r2SCAN predicts that BaGe2Mg5 (Immm, #71) has a minimum magnesium–germanium bond distance d_min of 2.74 Å and a minimum barium–germanium bond distance d_min of 3.49 Å.
r2SCAN predicts that Ti3CrCo2 (Cmmm) has a minimum titanium–cobalt bond distance d_min of 2.60 Å and a minimum titanium–chromium bond distance d_min of 2.60 Å.
r2SCAN gives Ti6SnBi2 (P-62m) a minimum titanium–tin bond distance d_min of 2.65 Å and a minimum titanium–bismuth bond distance d_min of 2.79 Å.
r2SCAN predicts that Mn4P2U (P4_2/mnm, #136) has a minimum manganese–phosphorus bond distance d_min of 2.40 Å and a minimum uranium–phosphorus bond distance d_min of 2.96 Å.